First-principles data

| crystal | symmetry | system | method | remark | result |
|---|---|---|---|---|---|
| magnesium vanadium oxide (MgV2O6) | #12 | - | DFT-r2SCAN | doubtful: this method may have relaxed the cell to another structure than the given one | density 3.165 g/cm³; β of the conventional cell 98.13 ° |
| Ir3CuAl4 | I4/mmm | I4/mmm order with 50% unlike pairs | DFT-r2SCAN | - | density 11.62 g/cm³; mean distance to the nearest neighbour 2.575 Å; lattice constant a 4.181 Å; lattice constant c 24.45 Å |
| CsRb2MnO4 | I-4 | - | DFT-HSE06 | - | density 3.724 g/cm³; mean distance to the nearest neighbour 2.127 Å; lattice constant a 5.857 Å; lattice constant c 10.99 Å; mean distance from the Mn site to its 4 nearest neighbours 1.692 Å |
| strontium rhodium tin phosphide (SrRh6Sn3P) | #187 | - | DFT-r2SCAN | - | density 9.466 g/cm³; mean distance to the nearest neighbour 2.563 Å; lattice constant a 7.473 Å; lattice constant c 3.962 Å; mean distance from the P site to its 9 nearest neighbours 2.474 Å |
| manganese mercury oxide (Mn4HgO5) | #87 | - | DFT-PBEsol | - | density 7.107 g/cm³; mean distance to the nearest neighbour 2.049 Å; lattice constant a 7.371 Å; lattice constant c 4.303 Å; mean distance from the Mn site to its 6 nearest neighbours 2.233 Å |
| SrTlAlSe4 | P4/nbm | - | DFT-HSE06 | - | density 5.084 g/cm³; mean distance to the nearest neighbour 2.566 Å; lattice constant a 7.870 Å; lattice constant c 6.696 Å; mean distance from the Tl site to its 4 nearest neighbours 2.675 Å |
| Pb2GeCdTe4 | #65 | - | DFT-r2SCAN | - | density 7.340 g/cm³; mean distance to the nearest neighbour 3.142 Å; lattice constant a 8.898 Å; lattice constant b 12.61 Å; lattice constant c 4.477 Å; mean distance from the Cd site to its 6 nearest neighbours 3.176 Å |
| BaSrCa4P2As2 | #107 | - | DFT-HSE06 | - | density 2.799 g/cm³; mean distance to the nearest neighbour 2.838 Å; lattice constant a 7.111 Å; lattice constant c 14.01 Å; mean distance from the As site to its 4 nearest neighbours 3.053 Å |
| cadmium mercury telluride (Cd3Hg5Te8) | #160 | - | DFT-r2SCAN | - | density 6.909 g/cm³; mean distance to the nearest neighbour 2.844 Å; lattice constant a 4.650 Å; lattice constant c 90.91 Å; mean distance from the Hg site to its 4 nearest neighbours 2.847 Å |
| zinc copper gallium selenide (Zn2CuGaSe4) | #25 | - | DFT-r2SCAN | - | density 5.359 g/cm³; mean distance to the nearest neighbour 2.399 Å |
| Mo-Co-Cu compound Mo3Co2Cu3 | #189 | - | DFT-r2SCAN | - | density 9.404 g/cm³; mean distance to the nearest neighbour 2.508 Å; lattice constant a 6.823 Å; lattice constant c 2.612 Å; mean distance from the Mo site to its 12 nearest neighbours 2.635 Å |
| Ta-Ti compound TaTi2 | #194 | - | DFT-r2SCAN | - | density 8.920 g/cm³; mean distance to the nearest neighbour 2.715 Å; lattice constant a 5.295 Å; lattice constant c 8.486 Å; mean distance from the Ti site to its 6 nearest neighbours 2.651 Å |